(01-12) InF3, ligand transfer F* + GaCl3 → Cl* + GaFCl2, which hands Cl to a top In atom (originally bonded to 6 F), lateral cell area of 1.17 nm² / HSE06-D3(BJ)//r2SCAN+rVV10 (remark: r2SCAN+rVV10 missed its lab check on barriers; a higher saddle may lie on the way; a more strongly bound state lies off this path) / overall barrier (largest rise from any state to a later one, desorption included) 1.68 eV
inward transport of B at the Al-terminated γ-TiAl(110) surface, indices of the four-atom cell, 1.5 B atoms/nm², from its most stable site on the surface to that up to 2.15 Å deep / RPBE on rescaled rev-vdW-DF2 geometries (remark: not checked against measurements) / overall barrier (without zero-point energy) 1.07 eV
S in-diffusion at Si-terminated CoSi2(111), 2.0 S/nm², most stable surface site → most stable subsurface site within the top 2.58 Å / BEEF-vdW on rescaled rev-vdW-DF2 geometries (remark: not checked against measurements; the thin clean slab is slightly more stable with its upper planes slid; a lower route may have been missed; the saddle leads to a state with a displaced host atom) / overall barrier (without zero-point energy) 4.46 eV
Ta(110) bearing 7.3 terrace F per nm², etch step *TaF3 + *F → TaF4(g) (the Ta is an adatom, and takes F from the terrace), lateral cell area of 1.23 nm² / RPBE//r2SCAN+rVV10 (remark: not checked against measurements; the open-shell product is less sure) / overall barrier (largest rise from any state to a later one, desorption included) 1.40 eV
inward diffusion of N at the Si/Ti-terminated Ti5Si3(0001) surface, 2.1 N atoms/nm², from its most stable site on the surface to that up to 2.15 Å deep / r2SCAN+rVV10 on rescaled rev-vdW-DF2 geometries (remark: not checked against measurements; the slab may have a lower magnetic state) / overall barrier (without zero-point energy) 0.54 eV
m-ZrO2(-111) fluorinated to 18.0 F per nm², ligand transfer F* + AlCl(CH3)2 → Cl* + AlF(CH3)2, which hands Cl to a top Zr atom (originally bonded to 5 F and 3 O; already with 2 Cl in place of as many F), lateral cell area of 1.33 nm² / RPBE//r2SCAN+rVV10 (remark: r2SCAN+rVV10 missed its lab check on barriers; a more strongly bound state lies off this path; the ligand ends on another atom; the starting surface has a lower form; the surface is metastable, as it has a lower form) / overall barrier (largest rise from any state to a later one, desorption included) 0.93 eV
near-surface diffusion of atomic P into the Pt(111) slab, 2.1 P/nm², most stable surface site → most stable subsurface site within the top 2.15 Å / BEEF-vdW on rescaled rev-vdW-DF2 geometries (remark: not checked against measurements; the highest saddle may be that of a move along the surface) / overall barrier (without zero-point energy) 1.34 eV
α-cristobalite SiO2(101) with 4.9 single silanols per nm², reaction O-Sb(OEt)2* + Te(SiMe3)2 → O-Sb(OEt)(Te(SiMe3))* + SiMe3(OEt) (ligand swap with a co-reactant; following O-H* + Sb(OEt)3 → O-Sb(OEt)2* + EtOH; the grafted Sb is bonded to one O of the surface), 1.63 nm² cell / rev-vdW-DF2//r2SCAN+rVV10 (remark: not checked against measurements; includes a rearrangement after desorption) / overall barrier (largest rise from any state to a later one, desorption included) 0.88 eV
outward migration of H at the tetragonal MoSi2(110) surface with mixed Mo/Si termination, most weakly bound atom of a 9.3 atoms/nm² H adlayer (5 per cell), the rest remaining adsorbed, from its most stable site at a depth of 2.15–4.3 Å to its most stable subsurface site within 2.15 Å of the surface / RPBE on rescaled rev-vdW-DF2 geometries (remark: not checked against measurements) / overall barrier (without zero-point energy) 0.43 eV
hydroxylated monoclinic HfO2(-111) with 2.3 terminal and 2.3 bridging OH/nm², reaction O-H* + VOCl3 → O-VOCl2* + HCl (first ligand exchange), 1.31 nm² slab cell / HSE06-D3(BJ)//r2SCAN+rVV10 (remark: r2SCAN+rVV10 missed its lab check on barriers; a lower path may exist; the path ends above the lowest product, and the step's own rise may be far lower; the products lie above the transition state; the saddle covers only part of the step; the saddle may be that of another motion) / overall barrier (largest rise from any state to a later one, desorption included) 0.63 eV
hydroxylated wurtzite ZnO(0001) with 5.6 bridging OH/nm², reaction OH* + AcOH → OAc* + H2O (surface group's replacement), 1.08 nm² slab cell / HSE06-D3(BJ)//r2SCAN+rVV10 (remark: not checked against measurements; no saddle was found; the polar slab has an unscreened field; the product isn't quite the equation's) / overall barrier (largest rise from any state to a later one, desorption included) 1.16 eV
(010) surface of fluorinated β-Ga2O3, 11.6 F atoms/nm², ligand transfer F* + PCl3 → Cl* + PFCl2, which hands Cl to a top Ga atom (originally bonded to 3 F and 2 O), lateral cell area of 1.37 nm² / r2SCAN+rVV10 (remark: this method missed its lab check on barriers; a more strongly bound state lies off this path; the surface is metastable, as it has a lower form) / overall barrier (largest rise from any state to a later one, desorption included) 0.63 eV
ZnF2(110) with a single extra ZnF2 formula unit, ligand transfer F* + SiCl4 → Cl* + SiFCl3, which hands Cl to the added Zn atom (originally bonded to 5 F), lateral cell area of 1.65 nm² / rev-vdW-DF2//r2SCAN+rVV10 (remark: r2SCAN+rVV10 missed its lab check on barriers; a barrierless path may exist; the product has a lower form) / overall barrier (largest rise from any state to a later one, desorption included) 0.59 eV
diffusion of N toward the bulk at the Ni/Si-terminated NiSi(010) surface, axis order b < a < c, weakest-bound atom of the adsorbed N layer, 10.4 nm⁻² or 6 per cell, with the others on the surface, most stable surface site to most stable site (depth ≤ 2.15 Å) / BEEF-vdW on rescaled rev-vdW-DF2 geometries (remark: not checked against measurements; a lower route may have been missed; the saddle leads to a state with a displaced host atom) / overall barrier (without zero-point energy) 1.47 eV
fluorinated α-Al2O3(0001) with 10.2 F/nm², ligand transfer F* + GeCl4 → Cl* + GeFCl3, which hands Cl to a top Al atom (originally bonded to 2 O and 2 F), lateral cell area of 1.37 nm² / rev-vdW-DF2//r2SCAN+rVV10 (remark: r2SCAN+rVV10 missed its lab check on barriers; a more strongly bound state lies off this path; the starting site has a lower form) / overall barrier (largest rise from any state to a later one, desorption included) 0.62 eV
non-crystalline InGaZnO4 with 6.9 surface OH per nm², reaction O-H* + O-SiH2(NEt2)* → (O)2SiH2* + HNEt2 (later ligand exchange; following O-H* + SiH2(NEt2)2 → O-SiH2(NEt2)* + HNEt2; the grafted Si is bonded to one O of the surface), 1.16 nm² slab cell / HSE06-D3(BJ)//r2SCAN+rVV10 (remark: r2SCAN+rVV10 missed its lab check on barriers; may be largely strain; one patch of a glass that a learned potential made; the path ends above the lowest product, and the step's own rise may be far lower) / overall barrier (largest rise from any state to a later one, desorption included) 1.68 eV